crystal & experiment & functional & length of lattice vector a [Å] & c-axis lattice parameter [Å] \\
\hline
L10 titanium aluminide & TiAl (tetragonal P4/mmm): a = 2.826, c = 4.074 Å (phase in multiphase Dy-doped Ti-Al alloy, XRD Rietveld refinement) & DFT (r2SCAN) & 2.813 & 4.059 \\